Q: What does r2SCAN meta-GGA give for tetragonal Sn$_{2}$HfSr$_{3}$O$_{9}$ in P4/mmm, no. 123?
A: The E$_{f}$ is -2.90 eV atom⁻¹.

Task: estimate the PBE+D3 result for rhombohedral PbSiSb$_{2}$ in R3m, no. 160 (remark: doubtful: it includes the strain energy of another functional's geometry).
Answer: E$_{f}$ 0.32 eV atom⁻¹

Task: estimate the DFT (PBE) result for tetragonal InMn$_{2}$Y$_{2}$ in P4/mbm, no. 127.
Answer: E$_{f}$ -0.05 eV atom⁻¹

Q: What does r2SCAN meta-GGA give for BaMgB8 in Pmn21 (remark: doubtful: it includes the strain energy of another functional's geometry)?
A: The E$_{f}$ is -0.08 eV atom⁻¹.

Q: What does DFT (PBEsol) give for rhombohedral PbPd$_{5}$Ge in R3m, no. 160 (remark: doubtful: it includes the strain energy of another functional's geometry)?
A: The E$_{f}$ is -0.15 eV atom⁻¹.

Task: estimate the DFT (PBE) result for orthorhombic InScYN$_{3}$ in Cmcm, no. 63.
Answer: E$_{f}$ -1.06 eV atom⁻¹

Task: estimate the MACE-MPA-0 (machine-learned potential) result for TaW2N3 in Cm.
Answer: E$_{f}$ -0.53 eV atom⁻¹

Task: estimate the DFT (PBEsol) result for tetragonal Fe$_{2}$CdO$_{4}$ in I4$_{1}$/amd, no. 141.
Answer: E$_{f}$ -1.18 eV atom⁻¹
Measurements on Fe2CdO4 (Fd-3m) find a formation enthalpy of -1065 kJ/mol (298 K).

Task: estimate the PET-OMAD-S (machine-learned potential) result for YScAuGa in P-43m.
Answer: E$_{f}$ -0.72 eV atom⁻¹

Q: What does DFT (PBE) give for tetragonal RuTiBa$_{2}$O$_{6}$ in P4/mmm, no. 123?
A: The E$_{f}$ is -2.42 eV atom⁻¹.

Q: What does DFT (PBEsol) give for Cs2PbSnI6 in P4/mmm (remark: doubtful: it includes the strain energy of another functional's geometry)?
A: The E$_{f}$ is -1.13 eV atom⁻¹.

Q: What does r2SCAN meta-GGA give for orthorhombic Cd$_{3}$Hg$_{3}$STe$_{5}$ in Pmmm, no. 47 (remark: doubtful: it includes the strain energy of another functional's geometry)?
A: The E$_{f}$ is -0.25 eV atom⁻¹.

Task: estimate the r2SCAN meta-GGA result for HfTi5Si6 in Pmmm.
Answer: E$_{f}$ -0.50 eV atom⁻¹

Task: estimate the SevenNet-l3i5 (machine-learned potential) result for rhombohedral Al$_{2}$AsSb in R3m, no. 160.
Answer: E$_{f}$ -0.30 eV atom⁻¹

Q: What does PBE+D3(BJ) give for monoclinic Mo$_{3}$WTe$_{8}$ in Pm, no. 6?
A: The E$_{f}$ is -0.22 eV atom⁻¹.

Task: estimate the DFT (PBE) result for triclinic InYSiGeO$_{7}$ in P1, no. 1.
Answer: E$_{f}$ -2.40 eV atom⁻¹